Simulation summary

PBEsol run on (111) carbon surface (space group Fd3̄m, no. 227), slab thickness 4.1 Å, H-passivated finished: excess energy per unit surface area vs. the bulk and free H₂ molecules = -0.938 J/m2
PBEsol run on (001) c-silicon surface, slab thickness 21.8 Å, H-passivated finished: excess energy per unit surface area vs. the bulk and free H₂ molecules = 0.495 J/m2
PET-OMat-S (machine-learned potential) run on SiGe (space group Imm2), (100) surface, 3.9 Å film, hydrogen-capped finished: excess energy per unit surface area vs. the bulk and free H₂ molecules = 0.155 J/m2
PBE+rVV10L run on 2H-SiC (space group P63mc), (10-10) surface, 13.4 Å film, hydrogen-capped (remark: doubtful: it includes the strain energy of another functional's geometry) finished: excess energy per unit surface area vs. the bulk and free H₂ molecules = 0.158 J/m2
PBE run on (100) SnGe₄ surface (space group C2/m, no. 12), slab thickness 18.2 Å, H-passivated finished: excess energy per unit surface area vs. the bulk and free H₂ molecules = 0.393 J/m2
MACE-MPA-0 (machine-learned potential) run on (112̄0) Si₃Ge₂Sn surface (space group P3m1, no. 156), slab thickness 4.1 Å, H-passivated finished: excess energy per unit surface area vs. the bulk and free H₂ molecules = 0.098 J/m2
PET-MAD-S 1.6 (machine-learned potential) run on (112̄0) Si₂GeSn surface (space group P3m1, no. 156), slab thickness 4.1 Å, H-passivated finished: excess energy per unit surface area vs. the bulk and free H₂ molecules = 0.290 J/m2
PBEsol run on SnSi2Ge3 (space group I-4m2), (100) surface, 4.0 Å film, hydrogen-capped finished: excess energy per unit surface area vs. the bulk and free H₂ molecules = 0.288 J/m2
LDA run on SnSi3 (space group P3m1), (11-20) surface, 8.1 Å film, hydrogen-capped (remark: doubtful: it includes the strain energy of another functional's geometry) finished: excess energy per unit surface area vs. the bulk and free H₂ molecules = 0.004 J/m2
PBE run on Ge5Si (space group Imm2), (010) surface, 18.2 Å film, hydrogen-capped finished: excess energy per unit surface area vs. the bulk and free H₂ molecules = 0.356 J/m2
PET-OMAD-S (machine-learned potential) run on (0001) hexagonal-diamond germanium surface (space group P6₃/mmc, no. 194), slab thickness 16.5 Å, H-passivated finished: excess energy per unit surface area vs. the bulk and free H₂ molecules = 0.270 J/m2
RPBE run on Sn2GeSi (space group R3m), (11-20) surface, 4.3 Å film, hydrogen-capped finished: excess energy per unit surface area vs. the bulk and free H₂ molecules = 0.213 J/m2
r2SCAN run on (112̄0) GeSi₂ surface (space group P3m1, no. 156), slab thickness 5.8 Å, H-passivated finished: excess energy per unit surface area vs. the bulk and free H₂ molecules = 0.187 J/m2
PBEsol run on (010) SnSi₂ surface (space group Imm2, no. 44), slab thickness 6.2 Å, H-passivated (remark: doubtful: it includes the strain energy of another functional's geometry) finished: excess energy per unit surface area vs. the bulk and free H₂ molecules = 0.320 J/m2
PET-OMAD-S (machine-learned potential) run on (100) SiGeC₂ surface (space group P4̄m2, no. 115), slab thickness 7.9 Å, H-passivated finished: excess energy per unit surface area vs. the bulk and free H₂ molecules = -0.234 J/m2
PBEsol run on (010) GeSi₃ surface (space group Pmc2₁, no. 26), slab thickness 20.1 Å, H-passivated finished: excess energy per unit surface area vs. the bulk and free H₂ molecules = 0.238 J/m2
LDA run on (112̄0) SnSi₅ surface (space group P3m1, no. 156), slab thickness 7.9 Å, H-passivated (remark: doubtful: it includes the strain energy of another functional's geometry) finished: excess energy per unit surface area vs. the bulk and free H₂ molecules = 0.053 J/m2
PBE run on (112̄0) Sn₃Ge₂Si surface (space group P3m1, no. 156), slab thickness 6.4 Å, H-passivated finished: excess energy per unit surface area vs. the bulk and free H₂ molecules = 0.263 J/m2
MACE-MPA-0 (machine-learned potential) run on (0001) SnGe surface (space group R3̄m, no. 166), slab thickness 7.1 Å, H-passivated finished: excess energy per unit surface area vs. the bulk and free H₂ molecules = 0.311 J/m2
PET-MAD-S 1.6 (machine-learned potential) run on (110) zincblende tin carbide surface, slab thickness 7.1 Å, H-passivated finished: excess energy per unit surface area vs. the bulk and free H₂ molecules = -0.086 J/m2
PW91 run on (112̄0) GeSi₅ surface (space group P3m1, no. 156), slab thickness 7.8 Å, H-passivated (remark: doubtful: it includes the strain energy of another functional's geometry) finished: excess energy per unit surface area vs. the bulk and free H₂ molecules = 0.105 J/m2
PBEsol run on (100) Si₃GeSn₂ surface (space group I4̄m2, no. 119), slab thickness 4.1 Å, H-passivated finished: excess energy per unit surface area vs. the bulk and free H₂ molecules = 0.266 J/m2
LDA run on (112̄0) SnGeSi₄ surface (space group P3m1, no. 156), slab thickness 8.1 Å, H-passivated (remark: doubtful: it includes the strain energy of another functional's geometry) finished: excess energy per unit surface area vs. the bulk and free H₂ molecules = 0.101 J/m2
PET-OMAD-S (machine-learned potential) run on (112̄0) SnGe₃ surface (space group P3m1, no. 156), slab thickness 6.2 Å, H-passivated finished: excess energy per unit surface area vs. the bulk and free H₂ molecules = 0.329 J/m2
SevenNet-l3i5 (machine-learned potential) run on Ge3Si (space group C2/m), (110) surface, 3.8 Å film, hydrogen-capped finished: excess energy per unit surface area vs. the bulk and free H₂ molecules = 0.412 J/m2
PBEsol run on (001) SnGeSi surface (space group C2/m, no. 12), slab thickness 10.6 Å, H-passivated finished: excess energy per unit surface area vs. the bulk and free H₂ molecules = 0.566 J/m2
SevenNet-0 (machine-learned potential) run on (110) Ge₂Si₃ surface (space group C2/m, no. 12), slab thickness 7.7 Å, H-passivated finished: excess energy per unit surface area vs. the bulk and free H₂ molecules = 0.143 J/m2
r2SCAN run on (001) Ge₂Si surface (space group C2/c, no. 15), slab thickness 16.2 Å, H-passivated finished: excess energy per unit surface area vs. the bulk and free H₂ molecules = 0.223 J/m2
MACE-MPA-0 (machine-learned potential) run on α-Sn (space group Fd-3m), (110) surface, 11.7 Å film, hydrogen-capped finished: excess energy per unit surface area vs. the bulk and free H₂ molecules = 0.357 J/m2
PET-OMat-S (machine-learned potential) run on (112̄0) Sn₂SiGe₃ surface (space group P3m1, no. 156), slab thickness 6.3 Å, H-passivated finished: excess energy per unit surface area vs. the bulk and free H₂ molecules = 0.210 J/m2
LDA run on (110) zincblende SiSn surface, slab thickness 4.3 Å, H-passivated (remark: doubtful: the pseudopotential, basis or grid may have caused an error) finished: excess energy per unit surface area vs. the bulk and free H₂ molecules = 0.125 J/m2